First-principles data

We ran DFT-LDA on a neutral H interstitial in PdTaNbS6 [Cm] (27-atom cell) and found that its near-Fermi-level density of states (DOS, window half-width ≈ 0.4 eV) is 0.189 states/eV per atom.
We ran LDA (VWN) on face-centered cubic Hf and found that its near-Fermi-level density of states (DOS, window half-width ≈ 0.4 eV) is 1.416 states/eV per atom.
We ran PBE+D3(BJ) on Al [Fm-3m] and found that its near-Fermi-level density of states (DOS, window half-width ≈ 0.4 eV) is 0.410 states/eV per atom.
We ran DFT (PBEsol) on Ta_Hf in Al4Hf2C5 [C2/m] (1 in 6) and found that its near-Fermi-level density of states (DOS, window half-width ≈ 0.4 eV) is 0.140 states/eV per atom.
We ran DFT (PBE) on Fe substituting for Cr in Cr [Im-3m] (1 in 32) and found that its near-Fermi-level density of states (DOS, window half-width ≈ 0.4 eV) is 0.834 states/eV per atom, its spin polarization near the Fermi level is 6.81 %, its total magnetic moment per cell is 2.289 Bohr magnetons and its highest spin magnetic moment among all atomic sites is 1.614 Bohr magnetons.
When neutral Vac_Ca in C15 CaIr2 [Fd-3m] (24-atom cell) is calculated with DFT (PBE), the near-Fermi-level density of states (DOS, window half-width ≈ 0.4 eV) is 0.924 states/eV per atom.
We ran PBE+D3(BJ) on neutral Vac_Zr (next to 6 Se) in Zr2Pt3S3Se7 [P3m1] (45-atom cell) and found that its near-Fermi-level density of states (DOS, window half-width ≈ 0.4 eV) is 0.318 states/eV per atom.
When CaCu5-type SrCu5 is calculated with DFT (PBE), the near-Fermi-level density of states (DOS, window half-width ≈ 0.4 eV) is 0.406 states/eV per atom.
When Sc substituting for Ti in α-Ti [P63/mmc] (1 in 36) is calculated with DFT (r2SCAN), the near-Fermi-level density of states (DOS, window half-width ≈ 0.4 eV) is 1.121 states/eV per atom.
We ran r²SCAN+D4+SOC on In3PSb2 [P3m1] and found that its near-Fermi-level density of states (DOS, window half-width ≈ 0.4 eV) is 0.041 states/eV per atom.
When neutral Vac_Ta in Ta2Nb3N5 [P-6m2] (40-atom cell) is calculated with DFT (PBEsol), the near-Fermi-level density of states (DOS, window half-width ≈ 0.4 eV) is 0.220 states/eV per atom.
We ran rSCAN on TiSnS3Te [P3m1] (remark: doubtful) and found that its near-Fermi-level density of states (DOS, window half-width ≈ 0.4 eV) is 0.178 states/eV per atom.
We ran DFT (PBEsol) on Pt substituting for Ni in Ni2Cu3 [R-3m] (12.5% Pt) and found that its near-Fermi-level density of states (DOS, window half-width ≈ 0.4 eV) is 0.793 states/eV per atom.
When neutral Va_Ta in VTaSe4 [P-6m2] (24-atom cell) is calculated with DFT-LDA, the near-Fermi-level density of states (DOS, window half-width ≈ 0.4 eV) is 0.617 states/eV per atom, the spin polarization near the Fermi level is -8.12 %, the total magnetic moment per cell is 2.482 Bohr magnetons and the highest spin magnetic moment among all atomic sites is 0.595 Bohr magnetons.
When SnPb3Ge4Si4 [P1] is calculated with DFT (PBE), the near-Fermi-level density of states (DOS, window half-width ≈ 0.4 eV) is 0.269 states/eV per atom.
We ran DFT (PBE) on Te_P in CoP3 [Im-3] (4.17% Te) (remark: doubtful) and found that its near-Fermi-level density of states (DOS, window half-width ≈ 0.4 eV) is 0.169 states/eV per atom.